Simulation summary

Within SevenNet-0 (machine-learned potential), Sc2BiSbO8 (Cmmm) is found to have a shear modulus (Hill average) of 69.92 GPa, a Young's modulus (Hill average) of 181.6 GPa, a Poisson's ratio (Hill average) of 0.299, a longitudinal speed of sound in a polycrystal of 6.411 km/s, a transverse speed of sound in a polycrystal of 3.434 km/s and an elastic Debye temperature of 488.1 K.
Within MACE-MPA-0 (machine-learned potential), Cu2Y3Zn4 (C2/m) is found to have a shear modulus (Hill average) of 25.72 GPa, a Young's modulus (Hill average) of 67.60 GPa, a Poisson's ratio (Hill average) of 0.314, a longitudinal speed of sound in a polycrystal of 3.950 km/s, a transverse speed of sound in a polycrystal of 2.056 km/s and an elastic Debye temperature of 252.9 K.
Within GGA-PBEsol, CdHgO3Zn (C2/m) is found to have a shear modulus (Hill average) of 17.67 GPa, a Young's modulus (Hill average) of 48.92 GPa, a highest zone-centre vibration of the computed cell of 630.5 cm⁻¹, a Poisson's ratio (Hill average) of 0.385, a longitudinal speed of sound in a polycrystal of 3.246 km/s and a transverse speed of sound in a polycrystal of 1.405 km/s.
Within r²SCAN, Bi2Cs2O5 (P1) is found to have a shear modulus (Hill average) of 12.56 GPa, a Young's modulus (Hill average) of 32.64 GPa and a Poisson's ratio (Hill average) of 0.299.
Hf3Pd2Si4 (C2/m) was studied in PET-OMat-S (machine-learned potential), where its shear modulus (Hill average) equals 58.63 GPa, its Young's modulus (Hill average) equals 156.2 GPa, its highest zone-centre vibration of the computed cell equals 442.1 cm⁻¹, its Poisson's ratio (Hill average) equals 0.333, its longitudinal speed of sound in a polycrystal equals 4.928 km/s and its transverse speed of sound in a polycrystal equals 2.469 km/s.
AgCu3In4Te8 (R3m) was studied in PET-MAD-S 1.6 (machine-learned potential), where its shear modulus (Hill average) equals 15.92 GPa, its Young's modulus (Hill average) equals 42.45 GPa, its elastic constant C11 equals 71.56 GPa, its elastic constant C12 equals 34.96 GPa, its elastic constant C13 equals 23.46 GPa and its elastic constant C33 equals 74.64 GPa.
Within PET-MAD-S 1.6 (machine-learned potential), Hg2MgS3 (Cmc2_1) is found to have a shear modulus (Hill average) of 15.95 GPa, a Young's modulus (Hill average) of 43.65 GPa, a highest zone-centre vibration of the computed cell of 345.1 cm⁻¹, a Poisson's ratio (Hill average) of 0.368, a longitudinal speed of sound in a polycrystal of 3.639 km/s and a transverse speed of sound in a polycrystal of 1.661 km/s.
Ge5SnY8 (I-4) was studied in PET-OMat-S (machine-learned potential), where its shear modulus (Hill average) equals 37.34 GPa, its Young's modulus (Hill average) equals 93.52 GPa, its elastic constant C11 equals 132.5 GPa, its elastic constant C12 equals 25.58 GPa, its elastic constant C13 equals 28.05 GPa and its elastic constant C33 equals 138.5 GPa.
Within vdW-DF-cx, CuAgZnSnS4 (I-4) is found to have a shear modulus (Hill average) of 18.61 GPa, a Young's modulus (Hill average) of 51.12 GPa, an energy of mixing from Cu2ZnSnS4 and Ag2ZnSnS4 in the I-42m structure of 4.398 meV/atom, a Poisson's ratio (Hill average) of 0.373, a longitudinal speed of sound in a polycrystal of 4.442 km/s and a transverse speed of sound in a polycrystal of 1.999 km/s.
Within PET-OMat-S (machine-learned potential), Co2Rh3Ru2Ti (Pmm2) is found to have a shear modulus (Hill average) of 94.94 GPa, a Young's modulus (Hill average) of 247.4 GPa, a highest zone-centre vibration of the computed cell of 251.6 cm⁻¹, an energy of mixing from Rh3Co4Ti and Rh3Ru4Ti in the Pmm2 structure of 37.34 meV/atom, a Poisson's ratio (Hill average) of 0.303 and a longitudinal speed of sound in a polycrystal of 5.671 km/s.
Ti2Co2Al (P4/mbm) was studied in EAM (force field) (remark: doubtful: it relaxed to a cell whose proportions differ from the given one's by over 8%), where its shear modulus (Hill average) equals 24.45 GPa, its Young's modulus (Hill average) equals 67.92 GPa, its elastic constant C11 equals 108.8 GPa, its elastic constant C12 equals 95.50 GPa, its elastic constant C13 equals 94.99 GPa and its elastic constant C33 equals 134.7 GPa.
Si6TiV2 (C222) was studied in SevenNet-l3i5 (machine-learned potential), where its shear modulus (Hill average) equals 64.38 GPa, its Young's modulus (Hill average) equals 170.6 GPa, its Poisson's ratio (Hill average) equals 0.325, its longitudinal speed of sound in a polycrystal equals 7.456 km/s, its transverse speed of sound in a polycrystal equals 3.800 km/s and its elastic Debye temperature equals 536.8 K.
Within r²SCAN, Al3InIr4Rh4Zn4 (P-42m) is found to have a shear modulus (Hill average) of 107.7 GPa, a Young's modulus (Hill average) of 277.1 GPa, an energy of mixing from IrRhZnAl and IrRhZnIn in the P-43m structure of 17.98 meV/atom, a Poisson's ratio (Hill average) of 0.286, a longitudinal speed of sound in a polycrystal of 5.400 km/s and a transverse speed of sound in a polycrystal of 2.954 km/s.
AlPt2Y (P6_3/mmc) was studied in MACE-MPA-0 (machine-learned potential), where its shear modulus (Hill average) equals 52.86 GPa, its Young's modulus (Hill average) equals 137.9 GPa, its elastic constant C11 equals 198.5 GPa, its elastic constant C12 equals 103.6 GPa, its elastic constant C13 equals 71.82 GPa and its elastic constant C33 equals 174.0 GPa.
Within PET-MAD-S 1.6 (machine-learned potential), CdCr2H4K2O10 (P-1) is found to have a shear modulus (Hill average) of 16.45 GPa, a Young's modulus (Hill average) of 43.05 GPa and a Poisson's ratio (Hill average) of 0.308.
Within SevenNet-l3i5 (machine-learned potential), Al10GdLuNi4 (C2/m) is found to have a shear modulus (Hill average) of 35.13 GPa, a Young's modulus (Hill average) of 94.14 GPa, a highest zone-centre vibration of the computed cell of 460.1 cm⁻¹, an energy of mixing from LuNi2Al5 and GdNi2Al5 in the Immm structure of 1.452 meV/atom, a Poisson's ratio (Hill average) of 0.340 and a longitudinal speed of sound in a polycrystal of 5.207 km/s.
Within GGA-PBEsol, SbGaO2Se (P4mm) is found to have a shear modulus (Hill average) of 22.19 GPa, a Young's modulus (Hill average) of 62.17 GPa, an elastic constant C11 of 172.2 GPa, an elastic constant C12 of 114.6 GPa, an elastic constant C13 of 61.85 GPa and an elastic constant C33 of 141.3 GPa.
Ca3Pt4Ga2 (C2/m) was studied in GGA-PBEsol, where its shear modulus (Hill average) equals 33.04 GPa, its Young's modulus (Hill average) equals 88.06 GPa, its Poisson's ratio (Hill average) equals 0.333, its longitudinal speed of sound in a polycrystal equals 3.757 km/s, its transverse speed of sound in a polycrystal equals 1.881 km/s and its elastic Debye temperature equals 229.4 K.
Within SevenNet-0 (machine-learned potential), MgNiO3 (Pnma) is found to have a shear modulus (Hill average) of 42.51 GPa, a Young's modulus (Hill average) of 112.7 GPa, a Poisson's ratio (Hill average) of 0.326, a longitudinal speed of sound in a polycrystal of 5.970 km/s, a transverse speed of sound in a polycrystal of 3.036 km/s and an elastic Debye temperature of 479.4 K.
Bi2HgSn (R-3m) was studied in PET-OMat-S (machine-learned potential) (remark: doubtful: it relaxed to a cell whose proportions differ from the given one's by over 8%), where its shear modulus (Hill average) equals 7.57 GPa, its Young's modulus (Hill average) equals 21.30 GPa, its elastic constant C11 equals 56.16 GPa, its elastic constant C12 equals 33.95 GPa, its elastic constant C13 equals 28.86 GPa and its elastic constant C33 equals 50.96 GPa.
Within PET-OMat-S (machine-learned potential), Mo4Ru5Rh3Co4 (Fmm2) is found to have a shear modulus (Hill average) of 136.8 GPa, a Young's modulus (Hill average) of 346.8 GPa, a highest zone-centre vibration of the computed cell of 248.8 cm⁻¹, an energy of mixing from MoRu2Co and MoRh2Co in the Pmm2 structure of -9.257 meV/atom, a Poisson's ratio (Hill average) of 0.268 and a longitudinal speed of sound in a polycrystal of 6.236 km/s.
Within PET-MAD-S 1.6 (machine-learned potential), NaCl-type barium telluride is found to have a shear modulus (Hill average) of 18.33 GPa, a Young's modulus (Hill average) of 45.65 GPa, an elastic constant C11 of 71.77 GPa, an elastic constant C12 of 8.94 GPa, an elastic constant C44 of 12.57 GPa and a Poisson's ratio (Hill average) of 0.245.
AsInNa (P-1) was studied in HSE, where its shear modulus (Hill average) equals 14.65 GPa, its Young's modulus (Hill average) equals 37.96 GPa, its Poisson's ratio (Hill average) equals 0.296, its longitudinal speed of sound in a polycrystal equals 3.409 km/s, its transverse speed of sound in a polycrystal equals 1.836 km/s and its elastic Debye temperature equals 203.2 K.
MoN12WZr6 (Cm) was studied in PET-OMat-S (machine-learned potential), where its shear modulus (Hill average) equals 76.50 GPa, its Young's modulus (Hill average) equals 199.5 GPa, its highest zone-centre vibration of the computed cell equals 904.9 cm⁻¹, its energy of mixing from Zr3WN6 and Zr3MoN6 in the Cmc21 structure equals 0.105 meV/atom, its Poisson's ratio (Hill average) equals 0.304 and its longitudinal speed of sound in a polycrystal equals 6.436 km/s.
Ga5P4Sb (I-4) was studied in PET-OMAD-S+D3(BJ) (machine-learned potential), where its shear modulus (Hill average) equals 42.55 GPa, its Young's modulus (Hill average) equals 107.7 GPa, its elastic constant C11 equals 124.1 GPa, its elastic constant C12 equals 47.42 GPa, its elastic constant C13 equals 58.11 GPa and its elastic constant C33 equals 114.5 GPa.
Within GGA-PBEsol, HgZn2S2Se (R3m) is found to have a shear modulus (Hill average) of 23.59 GPa, a Young's modulus (Hill average) of 63.11 GPa, an elastic constant C11 of 91.86 GPa, an elastic constant C12 of 47.31 GPa, an elastic constant C13 of 45.05 GPa and an elastic constant C33 of 130.1 GPa.
PtS3Se7Sn4 (Cm) was studied in rVV10, where its shear modulus (Hill average) equals 19.01 GPa, its Young's modulus (Hill average) equals 48.67 GPa and its Poisson's ratio (Hill average) equals 0.280.
Within rVV10, HfZr3S6Se2 (P2/m) is found to have a shear modulus (Hill average) of 23.81 GPa, a Young's modulus (Hill average) of 59.01 GPa and a Poisson's ratio (Hill average) of 0.239.
Al4FeGa2Y2 (I4/mmm) was studied in MACE-MPA-0 (machine-learned potential), where its shear modulus (Hill average) equals 47.37 GPa, its Young's modulus (Hill average) equals 118.6 GPa, its highest zone-centre vibration of the computed cell equals 335.9 cm⁻¹, its energy of mixing from Y2FeGa6 and Y2FeAl6 in the Fm-3m structure equals 6.250 meV/atom and its Poisson's ratio (Hill average) equals 0.251.
Ag4Au4Pd (I4/mmm) was studied in PET-MAD-S 1.6 (machine-learned potential), where its shear modulus (Hill average) equals 29.42 GPa, its Young's modulus (Hill average) equals 80.99 GPa, its elastic constant C11 equals 152.4 GPa, its elastic constant C12 equals 77.23 GPa, its elastic constant C13 equals 97.52 GPa and its elastic constant C33 equals 132.2 GPa.
AgCd2InS4 (Cm) was studied in GGA-PBEsol, where its shear modulus (Hill average) equals 16.32 GPa, its Young's modulus (Hill average) equals 44.85 GPa, its Poisson's ratio (Hill average) equals 0.374, its longitudinal speed of sound in a polycrystal equals 4.070 km/s, its transverse speed of sound in a polycrystal equals 1.823 km/s and its elastic Debye temperature equals 211.3 K.
Within PET-OMAD-S+D3(BJ) (machine-learned potential), Al2Ga3InSSe5 (Cm) is found to have a shear modulus (Hill average) of 21.51 GPa, a Young's modulus (Hill average) of 54.17 GPa, a highest zone-centre vibration of the computed cell of 391.3 cm⁻¹, an energy of mixing from InGa5Se5S and InAl5Se5S in the Cm structure of -6.848 meV/atom and a Poisson's ratio (Hill average) of 0.260.